Bi16Cu4Ni14Mg5Li6 (R-3m) | r2SCAN+rVV10 | bulk modulus 64 GPa
Ag4MoTeO8 (F-43m) | DFT (r2SCAN) | magnetic moment 0.0 μB per atom
Ti3MoN5 (Cm) | DFT (r2SCAN) | bulk modulus 252 GPa
lithium magnesium hafnium nitride (LiMgHf3N4) (R3m) | DFT (r2SCAN) | density 10.40 g/cm³ | energy above competing phases 187 meV/atom | cohesive energy 6.06 eV/atom | states at Fermi level 0.28 per eV per atom
ordered Sr0.5Ca0.5O (P4/mmm) | hybrid DFT (HSE06) | theoretical band gap 4.9 eV
Al6Ga3CdHg3Pd3Ir8 (Pmm2) | DFT (r2SCAN) | elongation of the equilibrium shape 1 | flatness of the equilibrium shape 3.95 | formation energy of a 5 nm particle -0.574 eV per atom
inverse spinel Ga2CuO4 (Imma) | hybrid DFT (HSE06) (remark: the magnetic order is undecided) | largest atomic moment 0.76 μB | magnetisation 0.00 T | lead of parallel spins over the best other order 0.0 meV per magnetic atom
strontium technetium oxide (SrTcO3) (Pnma) | DFT (r2SCAN) | magnetic moment 0.0 μB per atom